DFT results

formula; space group; system; method; remark; result
MgScTi; I4mm; -; LAK; -; "density of states within about 0.2 eV of the Fermi level 0.655 states/eV per atom; mean Fermi velocity 3.074 10⁵ m/s"
WTiSiGe3; C2; -; DFT-LDA; -; density of states within about 0.2 eV of the Fermi level 0.390 states/eV per atom
CdZn2Ti3; Cmmm; -; MACE-MPA-0 (machine-learned potential); -; lowest optical phonon at the zone centre (negative if imaginary) 116.0 cm⁻¹
Pd3Au; I4/mmm; at the lattice parameters of AuCu3; GGA-PBEsol; -; "density of states within about 0.2 eV of the Fermi level 1.278 states/eV per atom; mean Fermi velocity 3.162 10⁵ m/s; Drude plasma energy (mean over directions) 6.372 eV; Drude plasma energy (in the basal plane) 6.596 eV; Drude plasma energy (along c) 5.896 eV; resistivity times mean free path, ρλ (mean over directions) 6.344 10⁻¹⁶ Ω m²"
RuO4 (ruthenium tetroxide); I-42m; at a pressure of 6 GPa; r2SCAN+D3(BJ); -; volume 12.2 Å³/atom
MgPb2S3; P-3m1; -; DD-r2SCANH; -; calculated band gap 1.14 eV
ZnRuBa2O6; Fm-3m; uniaxially strained by +2% along [111]; PBEsol+DMFT; not the ground state; "largest lasting moment of a d shell in the paramagnet 1.350 μB; largest instantaneous moment of a d shell 2.063 μB; mass enhancement of the quasiparticles 2.056"
CaC2-type barium peroxide; -; uniaxial [100] strain of -3%, laterally clamped; HSE; -; calculated smallest direct gap 3.926 eV
CuPdTi; I4mm; -; HSE; -; "density of states within about 0.2 eV of the Fermi level 0.353 states/eV per atom; mean Fermi velocity 4.727 10⁵ m/s"
Mn4GaAl; Cmmm; -2.4% biaxial strain in the (001) plane; GGA-PBEsol; -; lowest optical phonon at the zone centre (negative if imaginary) 207.6 cm⁻¹
WTaAs2; Imm2; at the lattice parameters of TaNbAs2; GGA-PBEsol; -; calculated band gap 0.00 eV
CuLa3N3; P4/mmm; -; r2SCAN+SOC; -; formation energy -1.29 eV/atom
AuGeBi; P3m1; -; HSE; -; calculated band gap 0.00 eV
Ta2YGe2; I4/mmm; -; GGA-PBEsol; -; "density of states within about 0.2 eV of the Fermi level 0.293 states/eV per atom; Drude plasma energy (mean over directions) 4.231 eV; Drude plasma energy (in the basal plane) 4.730 eV; Drude plasma energy (along c) 2.992 eV; resistivity times mean free path, ρλ (mean over directions) 18.77 10⁻¹⁶ Ω m²; resistivity times mean free path, ρλ (in the basal plane) 15.70 10⁻¹⁶ Ω m²"
CuSrTeF; P4/nmm; uniaxially strained by -2.4% along [100]; r²SCAN; -; static dielectric constant 12.0
HfTiSe2Te2; P3m1; on the lattice of HfZrSe2Te2; r2SCAN+rVV10; -; lowest optical phonon at the zone centre (negative if imaginary) 18.81 cm⁻¹